Calculated properties

CaAl2 on an AlN(0001) substrate | r²SCAN | areal energy density of the interface 1.71 J/m2
ErH2 on a ZnO(0001) substrate | r²SCAN | areal energy density of the interface -5.66 J/m2
HfC on 6H-SiC(0001) | r²SCAN | areal energy density of the interface 1.67 J/m2
YRh2 on GaN(0001) | r²SCAN | areal energy density of the interface 0.81 J/m2
YNi3 on AlSb(001) | r²SCAN | areal energy density of the interface 0.19 J/m2
YIn3 on a GaN(10-10) substrate | r²SCAN | areal energy density of the interface 0.64 J/m2
CuAl2 on an AlN(000-1) substrate | r²SCAN | areal energy density of the interface 1.48 J/m2
Ru on an In2AsP(001) substrate | r²SCAN | areal energy density of the interface 0.61 J/m2
VPd3 on an O-terminated diamond(100) substrate | r²SCAN | areal energy density of the interface -2.76 J/m2
IrSi on InGaAs2(001) | r²SCAN | areal energy density of the interface 1.29 J/m2
Ir2Si on Si(111) | r²SCAN | areal energy density of the interface 0.05 J/m2
HfAl3 on SiGe(110) | r²SCAN | areal energy density of the interface 1.03 J/m2
TaV2 on a Si(100) substrate | r²SCAN | areal energy density of the interface 0.33 J/m2
TaGe2 on AlN(0001) | r²SCAN | areal energy density of the interface 2.44 J/m2
CaSn3 on a 3C-SiC(100) substrate | r²SCAN | areal energy density of the interface 1.65 J/m2
Nb3In on a H-terminated diamond(111) substrate | r²SCAN | areal energy density of the interface 0.71 J/m2